First-principles data

- amorphous InGaZnO4 of low density (5.24 g/cm³), O atom (bonded to 1 Ga and 2 Zn; 3.91 Å from the defect) at interstitial H (charge -1; as a hydroxyl; nearest metals Zn at 2.3 Å, Zn at 2.6 Å, In at 2.9 Å, In at 3.0 Å and In at 3.3 Å): r2SCAN (remark: not checked against measurements; a learned potential made the glass; metals trap two of the electrons, and in HSE06 such forms are almost never as stable as charge +1; without the cell's charged background, about 0.2 eV higher per unit of positive charge; with the core hole its sign may differ) O 1s XPS binding energy shift (initial-state approximation) referenced to the mean of all O sites in the defect-free film -0.32 eV, O 1s BE shift (initial state only, same atom, defective minus pristine) -0.01 eV
- indium zinc oxide (amorphous, 1 In per 5 Zn), O atom (bonded to 4 Zn; 3.43 Å from the defect) at interstitial H (charge -1; as H on metal; nearest metals Zn at 1.6 Å, Zn at 1.7 Å, Zn at 2.7 Å, Zn at 2.8 Å and In at 2.8 Å): r2SCAN (remark: not checked against measurements; a learned potential made the glass; usually not the lowest form at this charge; without the cell's charged background, about 0.2 eV higher per unit of positive charge; with the core hole its sign may differ) O 1s XPS binding energy shift (initial-state approximation) referenced to the mean of all O sites in the defect-free film 0.28 eV, O 1s BE shift (initial state only, same atom, defective minus pristine) 0.11 eV
- amorphous In-Ga-Zn-O (In:Ga:Zn = 1:1:2), O atom (bonded to 2 In and 1 Zn; 2.97 Å from the defect) at an O vacancy holding one H (charge +1; as H on metal; the missing O was bonded to 2 In and 2 Zn; nearest metals Zn at 1.8 Å, In at 2.1 Å, In at 2.3 Å, Zn at 2.5 Å and In at 3.1 Å): r2SCAN (remark: not checked against measurements; a learned potential made the glass; without the cell's charged background, about 0.2 eV higher per unit of positive charge; with the core hole its sign may differ) O 1s XPS binding energy shift (initial-state approximation) referenced to the mean of all O sites in the defect-free film -0.03 eV, O 1s BE shift (initial state only, same atom, defective minus pristine) 0.13 eV
- amorphous In-Ga-Zn-O (In:Ga:Zn = 5:1:3), O atom (bonded to 2 In and 1 Ga; 3.47 Å from the defect) at an O vacancy (charge +2; the missing O was bonded to 2 In and 2 Zn; nearest metals In at 2.4 Å, Zn at 2.5 Å, Zn at 2.5 Å, In at 2.7 Å and Zn at 3.0 Å): r2SCAN (remark: not checked against measurements; a learned potential made the glass; without the cell's charged background, about 0.2 eV higher per unit of positive charge; with the core hole its sign may differ) O 1s XPS binding energy shift (initial-state approximation) referenced to the mean of all O sites in the defect-free film 0.07 eV, O 1s BE shift (initial state only, same atom, defective minus pristine) -0.10 eV
- amorphous In-Ga-Zn oxide (In:Ga:Zn = 1:3:2), O atom (bonded to 3 Ga; 2.74 Å from the defect) at an O vacancy holding one H (charge -1; as H on metal; the missing O was bonded to 1 In and 3 Ga; nearest metals Ga at 1.8 Å, Ga at 2.2 Å, In at 2.2 Å, Ga at 2.4 Å and Ga at 3.0 Å): r2SCAN (remark: not checked against measurements; a learned potential made the glass; metals trap two of the electrons, and in HSE06 such forms are almost never as stable as charge +1; includes a lasting rearrangement of the glass; without the cell's charged background, about 0.2 eV higher per unit of positive charge; with the core hole its sign may differ) O 1s XPS binding energy shift (initial-state approximation) referenced to the mean of all O sites in the defect-free film 0.53 eV, O 1s BE shift (initial state only, same atom, defective minus pristine) -0.27 eV
- indium gallium oxide (amorphous, 3 In per 1 Ga), O atom (bonded to 3 In; to 4 In without the defect; 3.52 Å from the defect) at interstitial H (charge +1; as a hydroxyl; nearest metals In at 2.7 Å, In at 2.8 Å, In at 2.8 Å, Ga at 3.0 Å and In at 3.2 Å): r2SCAN (remark: not checked against measurements; a learned potential made the glass; includes a lasting rearrangement of the glass; without the cell's charged background, about 0.2 eV higher per unit of positive charge; with the core hole its sign may differ) O 1s XPS binding energy shift (initial-state approximation) referenced to the mean of all O sites in the defect-free film -0.54 eV, O 1s BE shift (initial state only, same atom, defective minus pristine) 0.12 eV
- amorphous In-Ga-Zn-O (In:Ga:Zn = 2:1:2), O atom (bonded to 2 In and 1 Zn; to 2 In and 2 Zn without the defect; 3.62 Å from the defect) at an O vacancy holding two H (charge +2; as one H on metal and a hydroxyl; the missing O was bonded to 1 In, 1 Ga and 2 Zn; nearest metals Zn at 1.8 Å, Zn at 2.0 Å, Ga at 2.2 Å, In at 2.9 Å and Zn at 3.3 Å): r2SCAN (remark: not checked against measurements; a learned potential made the glass; without the cell's charged background, about 0.2 eV higher per unit of positive charge; with the core hole its sign may differ) O 1s XPS binding energy shift (initial-state approximation) referenced to the mean of all O sites in the defect-free film -0.19 eV, O 1s BE shift (initial state only, same atom, defective minus pristine) 0.16 eV
- amorphous In-Ga-Zn-O (In:Ga:Zn = 10:1:1), O atom (bonded to 4 In; to 3 In without the defect; 2.52 Å from the defect) at interstitial H (charge -1; as H on metal; nearest metals In at 1.8 Å, In at 1.9 Å, Ga at 3.1 Å, Ga at 3.3 Å and In at 3.3 Å): r2SCAN (remark: not checked against measurements; a learned potential made the glass; usually not the lowest form at this charge; includes a lasting rearrangement of the glass; without the cell's charged background, about 0.2 eV higher per unit of positive charge; with the core hole its sign may differ) O 1s XPS binding energy shift (initial-state approximation) referenced to the mean of all O sites in the defect-free film -0.24 eV, O 1s BE shift (initial state only, same atom, defective minus pristine) 0.03 eV
- amorphous In-Ga-Zn-O (In:Ga:Zn = 4:2:3), O atom (bonded to 1 In and 2 Ga; 3.50 Å from the defect) at an O vacancy holding two H (charge +2; as one H on metal and a hydroxyl; the missing O was bonded to 2 In and 2 Ga; nearest metals Ga at 1.8 Å, Ga at 2.2 Å, In at 2.4 Å, In at 2.5 Å and Zn at 3.5 Å): r2SCAN (remark: not checked against measurements; a learned potential made the glass; without the cell's charged background, about 0.2 eV higher per unit of positive charge; with the core hole its sign may differ) O 1s XPS binding energy shift (initial-state approximation) referenced to the mean of all O sites in the defect-free film 0.27 eV, O 1s BE shift (initial state only, same atom, defective minus pristine) 0.17 eV
- amorphous In-Ga-Zn-O (In:Ga:Zn = 1:3:6), O atom (bonded to 1 In, 1 Ga and 1 Zn; 3.11 Å from the defect) at an O vacancy holding one H (charge +1; as H on metal; the missing O was bonded to 2 In, 1 Ga and 1 Zn; nearest metals In at 1.8 Å, Zn at 2.2 Å, Ga at 2.2 Å, In at 2.5 Å and Zn at 3.4 Å): r2SCAN (remark: not checked against measurements; a learned potential made the glass; includes a lasting rearrangement of the glass; without the cell's charged background, about 0.2 eV higher per unit of positive charge; with the core hole its sign may differ) O 1s XPS binding energy shift (initial-state approximation) referenced to the mean of all O sites in the defect-free film -0.65 eV, O 1s BE shift (initial state only, same atom, defective minus pristine) 0.04 eV
- amorphous In-Ga-Zn-O (In:Ga:Zn = 3:1:1), O atom (bonded to 1 In and 2 Ga; to 2 In and 1 Ga without the defect; 2.46 Å from the defect) at interstitial H (charge -1; as H on metal; nearest metals In at 1.8 Å, In at 2.2 Å, Ga at 2.9 Å, In at 3.0 Å and Zn at 3.7 Å): r2SCAN (remark: not checked against measurements; a learned potential made the glass; usually not the lowest form at this charge; includes a lasting rearrangement of the glass; without the cell's charged background, about 0.2 eV higher per unit of positive charge; with the core hole its sign may differ) O 1s XPS binding energy shift (initial-state approximation) referenced to the mean of all O sites in the defect-free film -0.36 eV, O 1s BE shift (initial state only, same atom, defective minus pristine) -0.28 eV
- amorphous In-Ga-Zn oxide (In:Ga:Zn = 1:2:1), O atom (bonded to 1 In and 2 Ga; 3.95 Å from the defect) at an O vacancy holding two H (charge +2; as one H on metal and a hydroxyl; the missing O was bonded to 2 In, 1 Ga and 1 Zn; nearest metals Zn at 2.0 Å, Ga at 2.1 Å, In at 2.5 Å, In at 2.9 Å and Ga at 3.2 Å): r2SCAN (remark: not checked against measurements; a learned potential made the glass; without the cell's charged background, about 0.2 eV higher per unit of positive charge; with the core hole its sign may differ) O 1s XPS binding energy shift (initial-state approximation) referenced to the mean of all O sites in the defect-free film 0.32 eV, O 1s BE shift (initial state only, same atom, defective minus pristine) -0.09 eV